Calculated properties

With PBEsol on HSE06 geometries, we obtain for Ge_{Al} in sapphire (Al2O3) (charge -2, spin 1/2, about C3 symmetry, nucleus: Al with 6 O at 1.86 to 1.97 Å, 3.21 Å from the atom with the most spin) (remark: this charge is never the stable one; the isotropic part lacks core polarization) an isotropic ²⁷Al hyperfine coupling a of -3.14 MHz and an axial ²⁷Al hyperfine coupling b (A∥ = a + 2b) of 0.56 MHz.

Calculations on Cl_{N} in AlN (charge +1, spin 1/2, about Cs symmetry, nucleus: Al with 4 N at 1.86 to 1.90 Å, 4.91 Å from the atom with the most spin, mean of 2 alike) with PBEsol on HSE06 geometries (remark: the isotropic part lacks core polarization) yield an isotropic ²⁷Al hyperfine coupling a of 42.7 MHz and an axial ²⁷Al hyperfine coupling b (A∥ = a + 2b) of 1.24 MHz.